First-principles data

1. LaYV2O8 (space group I-4m2): HSE03 calculated electronic band gap 4.21 eV
2. tetragonal ZnSr4O5 (space group I4), on the lattice of Ca4ZnO5: r²SCAN calculated electronic band gap 3.64 eV
3. FeSi (space group Pm-3m): HSE calculated electronic band gap 0.00 eV; vs observed: FeSi (cubic, P213): band gap 0.06 eV (approximate, below 100 K; gap closes at higher temperature)
4. orthorhombic WTi3CN (space group Imm2): r²SCAN calculated electronic band gap 0.00 eV